With HSE, we obtain for delafossite InCuO2 in No. 166 ([11-20]–[1-100] shear strain: +1.2%) a mean nearest-neighbor separation of 1.922 Å, a shortest bond length from O to its first coordination sphere of 1.838 Å and a largest O–ligand distance in the first coordination shell of 1.838 Å.

Calculations on 3C-AlN ([111] axis strained by +1.5%, remaining dimensions unchanged) with r²SCAN yield a mean nearest-neighbor separation of 1.897 Å, a shortest bond length from Al to its first coordination sphere of 1.897 Å and a largest Al–ligand distance in the first coordination shell of 1.910 Å.

Calculations on ZrZnO3 in No. 148 (cell parameters taken from ZnTiO3) with r²SCAN yield a mean nearest-neighbor separation of 1.956 Å and an average Zr-site bond length (6 nearest neighbors) of 2.060 Å.

Calculations on Rb2I2BrCl in No. 8 ([001]–[010] shear strain: +1.12%) with r²SCAN yield a mean nearest-neighbor separation of 3.082 Å, a shortest bond length from Rb to its first coordination sphere of 3.340 Å and a largest Rb–ligand distance in the first coordination shell of 3.878 Å.

Calculations on WZr2C2 in No. 160 (cell parameters taken from Ti2WC2) with r²SCAN yield a mean nearest-neighbor separation of 2.124 Å and an average distance from the Zr site to the atoms in its nearest-neighbour shell of 2.189 Å.

With r²SCAN, we obtain for Zn2Ge in No. 225 (cell parameters taken from Zn2Si) a mean nearest-neighbor separation of 2.529 Å and an average Ge-site bond length (8 nearest neighbors) of 2.529 Å.

Calculations on Ti2BN in No. 63 ([100]–[010] shear strain: +2.25%) with r²SCAN yield a mean nearest-neighbor separation of 1.954 Å, a shortest bond length from Ti to its first coordination sphere of 2.002 Å and a largest Ti–ligand distance in the first coordination shell of 2.175 Å.

Calculations on AgCo2Si2 in No. 127 (cell parameters taken from Co2CuSi2) with r²SCAN yield a mean nearest-neighbor separation of 2.339 Å and an average Ag-site bond length (14 nearest neighbors) of 2.695 Å.

With GGA-PBEsol, we obtain for Ti2Ge2O7 in No. 12 (cell parameters taken from Ti2Si2O7) a mean nearest-neighbor separation of 1.776 Å and an average Ge-site bond length (4 nearest neighbors) of 1.739 Å.

Calculations on Zr2P2O in No. 12 (-3% biaxial (100) strain at constant perpendicular cell length) with r²SCAN yield a mean nearest-neighbor separation of 2.244 Å, a shortest bond length from O to its first coordination sphere of 2.031 Å and a largest O–ligand distance in the first coordination shell of 2.125 Å.

With HSE, we obtain for Cd2Zn3O5 in R3m (on the lattice of Mg2Zn3O5) a mean nearest-neighbor separation of 1.928 Å and an average Cd-site bond length (4 nearest neighbors) of 2.077 Å.

With r²SCAN, we obtain for MoCu5 in Cmmm (on the lattice of MoNi5) a mean nearest-neighbor separation of 2.468 Å and an average Cu-site bond length (12 nearest neighbors) of 2.508 Å.

With r²SCAN, we obtain for BiCd2SbO6 in No. 148 (cell parameters taken from Zn2BiSbO6) a mean nearest-neighbor separation of 2.025 Å and an average Cd-site bond length (3 nearest neighbors) of 2.127 Å.

Calculations on SnAlMo4C2 in No. 187 (cell parameters taken from Nb4AlSnC2) with r²SCAN yield a mean nearest-neighbor separation of 2.357 Å and an average Mo-site bond length (3 nearest neighbors) of 2.151 Å.

Calculations on L12 Rh3Ta in No. 221 ([001] axis strained by +2.4%, remaining dimensions unchanged) with r²SCAN yield a mean nearest-neighbor separation of 2.732 Å, a shortest bond length from Rh to its first coordination sphere of 2.732 Å and a largest Rh–ligand distance in the first coordination shell of 2.765 Å.

With r²SCAN, we obtain for Zn4SeS2Te in No. 82 (+2% biaxial (100) strain at constant perpendicular cell length) a mean nearest-neighbor separation of 2.428 Å, a shortest bond length from S to its first coordination sphere of 2.380 Å and a largest S–ligand distance in the first coordination shell of 2.397 Å.

With r²SCAN, we obtain for Mg3Hg3S5Te in No. 156 (cell parameters taken from Cd3Mg3S5Te) a mean nearest-neighbor separation of 2.508 Å and an average Hg-site bond length (4 nearest neighbors) of 2.627 Å.

Calculations on Hg2PdRb2Cl8 in No. 12 ([010]–[001] shear strain: +2.25%) with r²SCAN yield a mean nearest-neighbor separation of 2.488 Å, a shortest bond length from Rb to its first coordination sphere of 3.364 Å and a largest Rb–ligand distance in the first coordination shell of 3.674 Å.

Calculations on Cd4BeSe3Te2 in No. 44 (cell parameters taken from BeZn4Se3Te2) with r²SCAN yield a mean nearest-neighbor separation of 2.456 Å and an average Cd-site bond length (4 nearest neighbors) of 2.552 Å.

With r²SCAN, we obtain for PtSi2 in No. 64 (cell parameters taken from NiSi2) a mean nearest-neighbor separation of 2.279 Å and an average Pt-site bond length (9 nearest neighbors) of 2.401 Å.

Calculations on InSc2N3 in No. 164 ([0001] axis strained by +1%, remaining dimensions unchanged) with r²SCAN yield a mean nearest-neighbor separation of 2.273 Å, a shortest bond length from In to its first coordination sphere of 2.327 Å and a largest In–ligand distance in the first coordination shell of 2.327 Å.

Calculations on Hg4ZnSe2Te3 in No. 119 (cell parameters taken from CdHg4Se2Te3) with r²SCAN yield a mean nearest-neighbor separation of 2.742 Å and an average Zn-site bond length (4 nearest neighbors) of 2.709 Å.

Calculations on HgNa2SiS4 in No. 121 (cell parameters taken from Ag2HgSiS4) with r²SCAN yield a mean nearest-neighbor separation of 2.283 Å and an average Na-site bond length (4 nearest neighbors) of 2.574 Å.

With HSE, we obtain for ZnTe in No. 181 ([0001]–[1-100] shear strain: +2.25%) a mean nearest-neighbor separation of 2.684 Å, a shortest bond length from Zn to its first coordination sphere of 2.680 Å and a largest Zn–ligand distance in the first coordination shell of 2.717 Å.

With r²SCAN, we obtain for AuAg3Se2 in No. 155 (cell parameters taken from Ag3AuS2) a mean nearest-neighbor separation of 2.441 Å and an average Se-site bond length (4 nearest neighbors) of 2.460 Å.

With r²SCAN, we obtain for CuTaSi2 in No. 129 (cell parameters taken from HfCuSi2) a mean nearest-neighbor separation of 2.554 Å and an average Ta-site bond length (12 nearest neighbors) of 2.842 Å.

With r²SCAN, we obtain for Mo3ZrGe2 in No. 107 (cell parameters taken from ZrTi3Ge2) a mean nearest-neighbor separation of 2.690 Å and an average distance from the Mo site to the atoms in its nearest-neighbour shell of 2.703 Å.

Calculations on Al2Ru3W in No. 123 (+2% biaxial (100) strain at constant perpendicular cell length) with r²SCAN yield a mean nearest-neighbor separation of 2.627 Å, a shortest bond length from Al to its first coordination sphere of 2.591 Å and a largest Al–ligand distance in the first coordination shell of 3.209 Å.

Calculations on LaCO3F in No. 189 ([0001]–[11-20] shear strain: +2.4%) with r²SCAN yield a mean nearest-neighbor separation of 1.654 Å, a shortest bond length from F to its first coordination sphere of 2.373 Å and a largest F–ligand distance in the first coordination shell of 2.687 Å.

With r²SCAN, we obtain for ZnHg3PbTe5 in No. 160 (cell parameters taken from CdHg3ZnTe5) a mean nearest-neighbor separation of 2.760 Å and an average Pb-site bond length (4 nearest neighbors) of 3.068 Å.

With HSE, we obtain for Fe2SrS4 in No. 87 (cell parameters taken from BaFe2S4) a mean nearest-neighbor separation of 2.368 Å and an average Sr-site bond length (12 nearest neighbors) of 3.654 Å.

With r²SCAN, we obtain for ZrHf3CN3 in No. 107 (cell parameters taken from Hf3TiCN3) a mean nearest-neighbor separation of 2.231 Å and an average Zr-site bond length (6 nearest neighbors) of 2.259 Å.